Simulation summary

| compound | symmetry | system | functional | remark | result |
|---|---|---|---|---|---|
| Mg5O2Te3 | I-4m2 | - | r2SCAN | doubtful: two programs disagree under PBEsol | ne − no 0.067 |
| RhPdAs | P4/nmm | - | LDA | - | average volume per atom 14.9 Å³/atom |
| In3Al2As5 | R3m | external pressure of 2 GPa | r2SCAN | without LO-TO splitting | highest-frequency Γ mode without LO–TO splitting 379 cm⁻¹ |
| Cu3Sc3SiSe8 | P-4 | under biaxial strain of -1.2% in the (001) plane | PBEsol | - | calculated smallest direct gap 1.334 eV |
| Zn4STe3 | Amm2 | - | PET-OMat-S (machine-learned potential) | - | average volume per atom 27.1 Å³/atom |
| GaSbO4 | P2/c | - | HSE06+BSE | - | refractive index at 589 nm including excitonic effects 2.057 |
| Al4N3As | Pmm2 | - | RPA@r2SCAN | - | formation energy from the elements -1.07 eV/atom |
| Mo3S2SeTe3 | Cm | external pressure of 2 GPa | PET-OMAD-S+D3(BJ) (machine-learned potential) | - | average volume per atom 19.3 Å³/atom |